Cd3ZnSe4 (P3m1), As substituting for Se (site 1 of 4), 6.25% As by HSE (remark: doubtful) => net spin magnetic moment per cell 0.000 μB, largest local spin magnetic moment μ_spin 0.000 μB
ScZnAlO4 (No. 160), neutral point defect v_Al, cell size N_atoms = 28 by GGA-PBEsol => net spin magnetic moment per cell 3 μB, largest local spin magnetic moment μ_spin 0.311 μB